formula  symmetry  case  functional  result
alpha-Ta$_{5}$Si$_{3}$  I4/mcm, tetragonal  (001) biaxial strain, ε = +0.8%  r2SCAN  relative change in the (001) interplanar spacing -0.564 %
Sr$_{3}$Ti$_{2}$SnO$_{9}$  P4/mmm, tetragonal  +2.4% [100] uniaxial strain  PBEsol  CBM effective mass 0.63 m₀
ZrSnS$_{3}$Se  P3m1, trigonal  pressurized to 4.5 GPa  PET-OMAD-S+D3(BJ) (machine-learned potential)  volume per atom 20 Å³ per atom
TaTiC$_{2}$  P4/mmm, tetragonal  pressurized to 15 GPa  MACE-MPA-0 (machine-learned potential)  volume per atom 10 Å³ per atom
CuO  Fm$\bar{3}$m, cubic  pressurized to 12 GPa  PBEsol  density of states at the Fermi level 0.667 states/eV per atom; Fermi-surface average of v$_{F}$ 4.981 10⁵ m/s
Zn$_{6}$Se$_{5}$Te  P3m1, trigonal  -  Stillinger-Weber (force field)  bulk elastic modulus 73 GPa
Na$_{4}$Mn$_{4}$PAs$_{3}$  Pmm2, orthorhombic  without spin polarization  optB88-vdW  density of states N(E) averaged over approximately E$_{F}$ ± 0.4 eV 0.937 states/eV per atom
InGaAlN3  Cm  -  PET-OMat-S (machine-learned potential)  lowest q = 0 optical phonon frequency ν$_{opt}$ (minus sign if imaginary) 97.23 cm-1